First-principles data

Calculations on the band of the Hf-Cl stretch of Cl bonded to Hf (mixed with the bend of OH bonded to C and Hf; one mode per cell) at the reacting site after the step O-HfCl3* + glycol → O-HfCl2(OCH2CH2OH)* + HCl (earlier: HfCl4 binds at O-H and loses Cl as HCl) on α-cristobalite SiO2(101) with 4.9 single silanols per nm² (1.6 nm² cell) with rev-vdW-DF2 (remark: not checked against measurements; the product may have lower forms; less sure, as it couples to atoms that were held) yield an IR band intensity per simulation cell (electric field along the surface normal) of 29 km/mol.